crystal; case; theory; remark; thermochemical threshold at 0 K [eV]
the gas-phase dissociative ionization e⁻ + AuF2 → AuF + F⁺ + 2 e⁻; -; PBE0-D3(BJ)//ωB97X-D3(BJ); "not checked against measurements; includes a large, rough spin-orbit shift"; 20.53
gas-phase dissociative electron attachment e⁻ + Cu(NH2)(acac) → Cu(acac) + NH2⁻; acac: acetylacetonato; r²SCAN-D4//ωB97X-D3(BJ); "not checked against measurements; the double hybrid and the other functionals disagree"; 2.21
gas-phase dissociative ionization e⁻ + TaCl4(dmp) → TaCl3(dmp)⁺ + Cl + 2 e⁻; dmp: 3-dimethylaminopropyl; PBE0-D3(BJ)//ωB97X-D3(BJ); not checked against measurements; 9.80
the gas-phase ion-pair formation e⁻ + BiI3 → BiI2⁺ + I⁻ + e⁻; -; CCSD(T)//ωB97X-D3(BJ); not checked against measurements; 6.56
the gas-phase dissociative electron attachment e⁻ + AlMe2(OtBu) → AlMe(OtBu)⁻ + CH3; -; B2GP-PLYP-D3(BJ)//ωB97X-D3(BJ); not checked against measurements; 2.48
production of PF3⁻ plus Pd(PF3) by dissociative attachment of a free electron to vapor-phase Pd(PF3)2; -; B2GP-PLYP-D3(BJ)//ωB97X-D3(BJ); not checked against measurements; 1.72
the gas-phase ion-pair formation e⁻ + BBr3(NCMe) → BBr3⁻ + MeCN⁺ + e⁻; NCMe: acetonitrile; ωB97M-V//ωB97X-D3(BJ); not checked against measurements; 11.53
the gas-phase dissociative electron attachment e⁻ + tBu-amd → (CH3)2CNC(CH3)NC(CH3)3 + CH3⁻; parent molecule: the neutral radical of the N,N'-di-tert-butylacetamidinato ligand; ωB97M-V//ωB97X-D3(BJ); not checked against measurements; 0.66
dissociative (e,2e) reaction of gas-phase CCl2 leading to neutral CCl and the Cl⁺ ion; -; ωB97M-V//ωB97X-D3(BJ); -; 16.34
gas-phase dissociative ionization e⁻ + MgCp(SH) → Mg(SH)⁺ + Cp + 2 e⁻; -; r²SCAN-D4//ωB97X-D3(BJ); not checked against measurements; 10.80
reaction IrH(CO)(g) + e⁻ → IrH⁺(g) + CO(g) + 2e⁻; -; B2GP-PLYP-D3(BJ)//ωB97X-D3(BJ); "not checked against measurements; includes a large, rough spin-orbit shift"; 11.50
PH2⁻ + PH2 channel of DEA to gaseous P2H4; parent molecule: diphosphane; r²SCAN-D4//ωB97X-D3(BJ); not checked against measurements; 1.14
dissociative (e,2e) reaction of gas-phase RuCl(CO)3 leading to neutral Ru(CO)3 and the Cl⁺ ion; -; PBE0-D3(BJ)//ωB97X-D3(BJ); not checked against measurements; 16.48
the gas-phase ion-pair formation e⁻ + Ru(iPrCp)2 → Ru(iPrCp)⁺ + iPrCp⁻ + e⁻; -; B2GP-PLYP-D3(BJ)//ωB97X-D3(BJ); not checked against measurements; 9.97
gas-phase dissociative ionization e⁻ + TiF3(NMe2) → TiF2(NMe2)⁺ + F + 2 e⁻; -; r²SCAN-D4//ωB97X-D3(BJ); not checked against measurements; 13.34
gas-phase ion-pair dissociation e⁻ + CF2Br → CFBr⁺ + F⁻ + e⁻; -; B2GP-PLYP-D3(BJ)//ωB97X-D3(BJ); not checked against measurements; 10.40
gas-phase ion-pair formation e⁻ + Cp → C5H4⁺ (SMILES [C]1C=CC=C1) + H⁻ + e⁻; parent molecule: cyclopentadienyl radical; r²SCAN-D4//ωB97X-D3(BJ); not checked against measurements; 12.40
gas-phase dissociative ionization e⁻ + AlMe3(OH2) → AlMe2(OH2) + CH3⁺ + 2 e⁻; -; ωB97M-V//ωB97X-D3(BJ); not checked against measurements; 13.53
gas-phase dissociative ionization e⁻ + GaH3(NMe3) → GaH2(NMe3) + H⁺ + 2 e⁻; -; PBE0-D3(BJ)//ωB97X-D3(BJ); not checked against measurements; 17.06
gas-phase ion-pair dissociation e⁻ + WSCl2 → WSCl⁺ + Cl⁻ + e⁻; -; CCSD(T)//ωB97X-D3(BJ); "not checked against measurements; a ground state's spin is unsure"; 9.21
the gas-phase dissociative electron attachment e⁻ + 2-C4F6 → CF3CCCF2⁻ + F; parent molecule: hexafluoro-2-butyne; PBE0-D3(BJ)//ωB97X-D3(BJ); not checked against measurements; 2.58
gas-phase dissociative electron attachment e⁻ + Al(Me-amd) → Al⁻ + Me-amd; Me-amd: N,N'-dimethylacetamidinato; CCSD(T)//ωB97X-D3(BJ); not checked against measurements; 3.98
the gas-phase ion-pair formation e⁻ + GeMe2F2 → GeMe2F⁺ + F⁻ + e⁻; -; r²SCAN-D4//ωB97X-D3(BJ); not checked against measurements; 9.46
dissociative (e,2e) reaction of gas-phase MnI3 leading to neutral MnI2 and the I⁺ ion; -; ωB97M-V//ωB97X-D3(BJ); "not checked against measurements; includes a large, rough spin-orbit shift; spin-contaminated"; 11.05
gas-phase dissociative ionization e⁻ + Mo(MeCp)2 → Mo(MeCp)⁺ + MeCp + 2 e⁻; -; ωB97M-V//ωB97X-D3(BJ); not checked against measurements; 11.04
gas-phase dissociative ionization e⁻ + TiCp(OH) → TiCp⁺ + OH + 2 e⁻; -; r²SCAN-D4//ωB97X-D3(BJ); not checked against measurements; 10.99
gas-phase dissociative ionization e⁻ + AlMe2(OSiH3) → AlMe2 + SiH3O⁺ (rearranged) + 2 e⁻; -; PBE0-D3(BJ)//ωB97X-D3(BJ); not checked against measurements; 11.91
gas-phase DEA reaction MoO2H + e⁻ → MoO2 + H⁻; -; CCSD(T)//ωB97X-D3(BJ); "not checked against measurements; some of this molecule's thresholds have a large triples correction"; 2.34
gas-phase dissociative electron attachment e⁻ + MgCp(SMe) → MgCp + SMe⁻; -; PBE0-D3(BJ)//ωB97X-D3(BJ); not checked against measurements; 1.44
gas-phase dissociative electron attachment e⁻ + TaCl4(SMe) → TaCl4 + SMe⁻; -; ωB97M-V//ωB97X-D3(BJ); not checked against measurements; 0.80
gas-phase dissociative electron attachment e⁻ + Zr(NHMe)(OMe)3 → Zr(OMe)3⁻ + NHMe; -; r²SCAN-D4//ωB97X-D3(BJ); not checked against measurements; 3.46
the gas-phase ion-pair formation e⁻ + SnClI → SnI⁺ + Cl⁻ + e⁻; -; CCSD(T)//ωB97X-D3(BJ); not checked against measurements; 7.24